Within LC-ωPBE-D3(BJ)/SMD//B3LYP-D4, the aqueous-phase hydrolysis of the Ta-O linkage by H3O⁺ in the TaO(OH)2-OTaO(OH)2 cluster representing Ta2O5 (4 further explicit waters, etchant at 1 mol/L, hydrolysis) (remark: this method missed its lab check; includes the metal's uptake of water; the metal may hold too few waters; forms with a further bridge, which can be much lower, were left out) is found to have a Gibbs energy of the reactant complex relative to the separated reactants (25 °C) of -117.8 kJ/mol, a Gibbs energy of the transition state relative to the separated reactants (Ta-O breaks, 25 °C) of -53.1 kJ/mol and a Gibbs energy of the product complex relative to the separated reactants (25 °C) of -82.0 kJ/mol.
the aqueous cleavage of the Zn-O bond of Zn(OH)(H2O)2-OIn(OH)2(H2O) (a cluster model of an oxide of In, Ga, Zn or Sn, such as IGZO or ITO) by oxalic acid (3 further explicit waters, etchant at 1 mol/L, a path on which the metal first binds the new group) was studied in r²SCAN-D4/SMD//B3LYP-D4 (remark: this method missed its lab check; includes the metal's uptake of water; the metal may hold too few waters; forms with a further bridge, which can be much lower, were left out), where its Gibbs energy of the reactant complex relative to the separated reactants (25 °C) equals -89.9 kJ/mol, its Gibbs energy of the first transition state relative to the separated reactants (Zn-O forms, 25 °C) equals -87.1 kJ/mol, its Gibbs energy of the first intermediate relative to the separated reactants (with the bond whole and a new group other than water on the metal, 25 °C) equals -103.0 kJ/mol, its Gibbs energy of the second transition state relative to the separated reactants (Zn-O forms, 25 °C) equals -94.7 kJ/mol, its Gibbs energy of the second intermediate relative to the separated reactants (with the bond whole and a new group other than water on the metal, 25 °C) equals -119.0 kJ/mol and its Gibbs energy of the third transition state relative to the separated reactants (Zn-O breaks, 25 °C) equals -88.6 kJ/mol.
Nb–N bond cleavage in NbO(OH)2-NHNbO(OH)2 (a cluster model of an oxidized niobium nitride surface) by HCl in aqueous solution (3 further explicit waters, etchant at 1 mol/L, its parts already together, a path on which the metal first binds the new group) was studied in ωB97M-V/SMD//B3LYP-D4 (remark: this method missed its lab check; includes the metal's uptake of water; the metal may hold too few waters; forms with a further bridge, which can be much lower, were left out), where its Gibbs energy of the reactant complex relative to the separated reactants (25 °C) equals -93.8 kJ/mol, its Gibbs energy of the intermediate relative to the separated reactants (with the bond whole and a new group other than water on the metal, 25 °C) equals -104.6 kJ/mol, its Gibbs energy of the second transition state relative to the separated reactants (Nb-N breaks and H transfer, 25 °C) equals -72.1 kJ/mol and its Gibbs energy of the product complex relative to the separated reactants (25 °C) equals -144.2 kJ/mol.
the aqueous cleavage of the Si-O bond of SiF3-OSn(OH)3 (a cluster model of a silicate of Sn) by OH⁻ (3 further explicit waters, etchant at 1 mol/L, associative path) was studied in ωB97M-V/SMD//B3LYP-D4 (remark: this method missed its lab check; includes the metal's uptake of water; the metal may hold too few waters; forms with a further bridge, which can be much lower, were left out), where its Gibbs energy of the reactant complex relative to the separated reactants (25 °C) equals -108.0 kJ/mol, its Gibbs energy of the first transition state relative to the separated reactants (Si-O forms and H transfer, 25 °C) equals -87.7 kJ/mol, its Gibbs energy of the first intermediate relative to the separated reactants (adduct, 25 °C) equals -106.7 kJ/mol, its Gibbs energy of the second transition state relative to the separated reactants (2 H transfers, 25 °C) equals -77.5 kJ/mol, its Gibbs energy of the second intermediate relative to the separated reactants (adduct, 25 °C) equals -101.8 kJ/mol and its Gibbs energy of the third transition state relative to the separated reactants (Si-O forms, 25 °C) equals -85.6 kJ/mol.
Within LC-ωPBE-D3(BJ)/SMD//B3LYP-D4, the aqueous cleavage of the Ge-O bond of Ge(OH)3-OSiH3 (a cluster model of SiGe's oxide) by F⁻ (1 further explicit water, etchant at 1 mol/L, associative path) (remark: this method missed its lab check; with so few waters the separated reactants lie too high, so the etchant seems too reactive) is found to have a Gibbs energy of the reactant complex relative to the separated reactants (25 °C) of -8.4 kJ/mol, a Gibbs energy of the first transition state relative to the separated reactants (Ge-F forms, 25 °C) of 2.7 kJ/mol, a Gibbs energy of the intermediate relative to the separated reactants (adduct, 25 °C) of -28.6 kJ/mol, a Gibbs energy of the second transition state relative to the separated reactants (Ge-O breaks, 25 °C) of 32.5 kJ/mol and a Gibbs energy of the product complex relative to the separated reactants (25 °C) of -15.0 kJ/mol.
Within LC-ωPBE-D3(BJ)/SMD//B3LYP-D4, the aqueous cleavage of the Ti-N bond of Ti(NH2)3-NHTi(NH2)3 (a cluster model of a nitrogen-rich nitride of Ti) by HO2⁻ (keeping its O-O bond) (3 further explicit waters, etchant at 1 mol/L, a path on which the metal first binds the new group) (remark: this method missed its lab check; includes the metal's uptake of water; the metal may hold too few waters; forms with a further bridge, which can be much lower, were left out) is found to have a Gibbs energy of the reactant complex relative to the separated reactants (25 °C) of -317.2 kJ/mol, a Gibbs energy of the first transition state relative to the separated reactants (Ti-O forms and H transfer, 25 °C) of -317.7 kJ/mol, a Gibbs energy of the first intermediate relative to the separated reactants (with the bond whole and a new group other than water on the metal, 25 °C) of -326.2 kJ/mol, a Gibbs energy of the second intermediate relative to the separated reactants (with the bond whole and a new group other than water on the metal, 25 °C) of -357.7 kJ/mol, a Gibbs energy of the third transition state relative to the separated reactants (H transfer, 25 °C) of -357.2 kJ/mol and a Gibbs energy of the third intermediate relative to the separated reactants (with the bond whole and a new group other than water on the metal, 25 °C) of -373.8 kJ/mol.
the wet-etch step in which aqueous HF2⁻ breaks the Ge-O bond of the GeO cluster model Ge(OH)-OGeOH (3 further explicit waters, etchant at 1 mol/L, associative path) was studied in ωB97M-V/SMD//B3LYP-D4 (remark: this method missed its lab check), where its Gibbs energy of the reactant complex relative to the separated reactants (25 °C) equals 29.2 kJ/mol, its Gibbs energy of the first intermediate relative to the separated reactants (adduct, 25 °C) equals -15.6 kJ/mol, its Gibbs energy of the second transition state relative to the separated reactants (H transfer, 25 °C) equals -5.5 kJ/mol, its Gibbs energy of the second intermediate relative to the separated reactants (adduct, 25 °C) equals -21.2 kJ/mol, its Gibbs energy of the third transition state relative to the separated reactants (2 Ge-O bonds form and Ge-O breaks, 25 °C) equals 31.2 kJ/mol and its Gibbs energy of the product complex relative to the separated reactants (25 °C) equals -45.4 kJ/mol.
the aqueous cleavage of the Si-Si bond of SiF-Si at a corner of a ten-atom cage cut from silicon and capped with H, as on a (111) face (a cluster model of silicon) by F⁻ with NH4⁺ (3 further explicit waters, etchant at 1 mol/L, its parts already together, associative path) was studied in r²SCAN-D4/SMD//B3LYP-D4 (remark: this method missed its lab check), where its Gibbs energy of the reactant complex relative to the separated reactants (25 °C) equals 30.2 kJ/mol, its Gibbs energy of the first transition state relative to the separated reactants (Si-F forms, 25 °C) equals 35.9 kJ/mol, its Gibbs energy of the first intermediate relative to the separated reactants (adduct, 25 °C) equals 27.6 kJ/mol, its Gibbs energy of the second transition state relative to the separated reactants (Si-O forms and Si-Si breaks, 25 °C) equals 84.5 kJ/mol, its Gibbs energy of the second intermediate relative to the separated reactants (with the bond broken and a new group on the center, 25 °C) equals 76.4 kJ/mol and its Gibbs energy of the third transition state relative to the separated reactants (H transfer, 25 °C) equals 68.5 kJ/mol.
Within r²SCAN-D4/SMD//B3LYP-D4, the aqueous cleavage of the Sn-O bond of Sn(OH)3-OSn(OH)2CH3 (a cluster model of a tin-oxo resist) by HF2⁻ (3 further explicit waters, etchant at 1 mol/L, a path on which the metal first binds the new group) (remark: this method missed its lab check; includes the metal's uptake of water; the metal may hold too few waters; forms with a further bridge, which can be much lower, were left out) is found to have a Gibbs energy of the reactant complex relative to the separated reactants (25 °C) of -52.7 kJ/mol, a Gibbs energy of the first transition state relative to the separated reactants (Sn-F forms, 25 °C) of -34.7 kJ/mol, a Gibbs energy of the first intermediate relative to the separated reactants (with the bond whole and a new group other than water on the metal, 25 °C) of -94.6 kJ/mol, a Gibbs energy of the second transition state relative to the separated reactants (Sn-F forms, 25 °C) of -51.1 kJ/mol, a Gibbs energy of the second intermediate relative to the separated reactants (with the bond whole and a new group other than water on the metal, 25 °C) of -107.4 kJ/mol and a Gibbs energy of the third transition state relative to the separated reactants (Sn-O breaks, 25 °C) of -63.5 kJ/mol.
Si-H bond oxidation by H2O2 together with HF in water, with the SiH2(SiH3)-H cluster representing silicon (3 further explicit waters, etchant at 1 mol/L, its parts already together, multistep oxidation) was studied in DLPNO-CCSD(T)/CBS//B3LYP-D4 plus ωB97M-V/SMD solvation (remark: this method missed its lab check), where its Gibbs energy of the reactant complex relative to the separated reactants (25 °C) equals 30.2 kJ/mol, its Gibbs energy of the first transition state relative to the separated reactants (Si-F forms and 2 H transfers, 25 °C) equals 104.9 kJ/mol, its Gibbs energy of the intermediate relative to the separated reactants (adduct, 25 °C) equals 97.6 kJ/mol, its Gibbs energy of the second transition state relative to the separated reactants (H-O forms, Si-H breaks, O-O breaks and H transfer, 25 °C) equals 148.1 kJ/mol and its Gibbs energy of the product complex relative to the separated reactants (25 °C) equals -402.2 kJ/mol.
HF-induced cleavage of the Si-C bond of Si(OH)3-CH2F in water (cluster model of an as-deposited or plasma-treated low-k film) (3 further explicit waters, etchant at 1 mol/L, associative path) was studied in PBE0-D3(BJ)/SMD//B3LYP-D4 (remark: this method missed its lab check), where its Gibbs energy of the reactant complex relative to the separated reactants (25 °C) equals 11.7 kJ/mol, its Gibbs energy of the first transition state relative to the separated reactants (Si-F forms and H transfer, 25 °C) equals 55.7 kJ/mol, its Gibbs energy of the intermediate relative to the separated reactants (adduct, 25 °C) equals 28.4 kJ/mol, its Gibbs energy of the second transition state relative to the separated reactants (Si-C breaks and H transfer, 25 °C) equals 148.0 kJ/mol and its Gibbs energy of the product complex relative to the separated reactants (25 °C) equals -104.9 kJ/mol.
the aqueous oxidation of the Ge-Ge bond of Ge(OGeH3)(GeH3)2-GeH3 (a cluster model of germanium under its native oxide) by peracetic acid (3 further explicit waters, etchant at 1 mol/L, multistep oxidation) was studied in ωB97M-V/SMD//B3LYP-D4 (remark: this method missed its lab check), where its Gibbs energy of the reactant complex relative to the separated reactants (25 °C) equals 16.9 kJ/mol, its Gibbs energy of the first transition state relative to the separated reactants (Ge-O forms, 25 °C) equals 78.8 kJ/mol, its Gibbs energy of the intermediate relative to the separated reactants (adduct, 25 °C) equals 20.3 kJ/mol and its Gibbs energy of the product complex relative to the separated reactants (25 °C) equals -359.6 kJ/mol.